Computed values

## L12 Pt3In [Pm-3m, #221]
DFT (PBEsol) results
DOS(E_F): 0.810 states/eV per atom
mean magnitude of the group velocity on the Fermi surface: 3.867 10⁵ m/s